DFT results

Crystal & Space group & Method & Remark & Result \\
\hline
Te(10-10) (P3121) with a CaO2(001) (I4/mmm) overlayer & - & r2SCAN+rVV10 & - & ideal work of separation (W_sep) 0.418 J/m²; shortest interfacial contact distance 1.85 angstrom; interface dipole 0.585 eV \\
bilayer CrI3 & - & r2SCAN+rVV10 & - & work of adhesion (W_ad) 0.213 J/m²; interfacial shear stiffness 9.73 GPa/nm; vertical gap between the layers' outermost atomic centres 3.53 angstrom \\
Pbam Pb3O4(100) on Ia-3 Lu2O3(100) & - & r2SCAN+rVV10 with HSE06 band edges & - & valence-band offset (Pb3O4 minus Lu2O3) 0.458 eV; conduction-band offset (Pb3O4 minus Lu2O3) -3.52 eV \\
Rb2S3(110) (Cmc21) with a MgGeO3(11-1) (C2/c) overlayer & - & r2SCAN+rVV10 with HSE06 band edges & - & valence-band offset (MgGeO3 minus Rb2S3) -1.57 eV; conduction-band offset (MgGeO3 minus Rb2S3) 0.617 eV \\
Ag(111) (Fm-3m) contact to Ca2Ge(011) (Pnma), fit 2 & - & r2SCAN+rVV10 with HSE06 band edges & this method failed a lab check: a barrier's change between two metals on one substrate & Schottky barrier Φ_n 0.628 eV; Schottky barrier Φ_p 0.0668 eV \\
Cu3TaSe4(110) (P-43m) with a Mg2Si(110) (Fm-3m) overlayer & - & r2SCAN+rVV10 & - & ideal work of separation (W_sep) 0.967 J/m²; shortest interfacial contact distance 2.23 angstrom; interface dipole 0.289 eV \\
MgS(100) (Fm-3m) with a Ta(110) (Im-3m) overlayer, fit 2 & - & r2SCAN+rVV10 & - & shortest interfacial contact distance 2.67 angstrom; interface dipole 2.80 eV \\
ZrS3(001) (P21/m) with a MgI2(0001) (P-3m1) overlayer & - & r2SCAN+rVV10 & - & ideal work of separation (W_sep) 0.247 J/m²; shortest interfacial contact distance 3.84 angstrom; interface dipole -0.0395 eV \\
PbSe(111) (Fm-3m) with an Al(111) (Fm-3m) overlayer, fit 3 & - & r2SCAN+rVV10 & this method failed a lab check: work of separation & ideal work of separation (W_sep) 0.408 J/m² \\
MgF2(101) (P42/mnm) with a CdSe(110) (F-43m) overlayer, fit 2 & - & r2SCAN+rVV10 & - & ideal work of separation (W_sep) 0.283 J/m²; shortest interfacial contact distance 2.40 angstrom; interface dipole 0.0294 eV \\
SrAs2O6 & P-31m & r2SCAN meta-GGA & - & net magnetization 0.0 μB per atom \\
2D heterostructure MoSe2/HfNBr & - & HSE06 with r2SCAN's spin-orbit shift & - & theoretical bandgap of HfNBr 2.97 eV; theoretical bandgap of MoSe2 1.79 eV \\